Simulation summary

- amorphous In-Ga-Zn oxide (In:Ga:Zn = 1:2:1), O atom (bonded to 1 In and 2 Ga; 3.48 Å from the defect) at an O vacancy holding two H (charge 0; as two H on metals; the missing O was bonded to 2 Ga and 1 Zn; nearest metals Zn at 1.7 Å, Ga at 1.9 Å, Ga at 2.1 Å, Ga at 3.1 Å and Zn at 3.3 Å): LAK on r²SCAN geometries (remark: such values missed their lab check; a learned potential made the glass) C_Q(¹⁷O) 4.53 MHz
- In-Zn-O in the amorphous phase (In:Zn at. ratio 1:3), O atom (bonded to 2 In and 2 Zn; to 3 In and 2 Zn without the defect; 3.26 Å from the defect) at an O vacancy (charge +2; the missing O was bonded to 1 In and 3 Zn; nearest metals Zn at 2.3 Å, In at 2.3 Å, Zn at 2.6 Å, Zn at 2.7 Å and Zn at 2.7 Å): r2SCAN meta-GGA (remark: such values missed their lab check; a learned potential made the glass) C_Q(¹⁷O) 0.93 MHz, η (EFG) 0.57